Within rev-vdW-DF2, the surface step SiHCl3* → SiHCl2* + Cl* on the Ni termination of δ-Ni2Si(100) (cell axes b < a < c) covered beforehand with 5.7 CO per nm² (lateral cell area: 1.05 nm²) (remark: the saddle has no imaginary mode on a rigid slab; the layer rearranges into a higher form than its reference, and a lower one may exist; the barrier may be too low, as DFT didn't follow the whole path) is found to have a Si-Cl separation at the saddle point for the dissociating bond of 3.11 Å, a net charge on the adsorbate at the saddle point (Bader partitioning) of -0.46 e and a zero-point energy correction to the forward activation energy of 0.00 eV.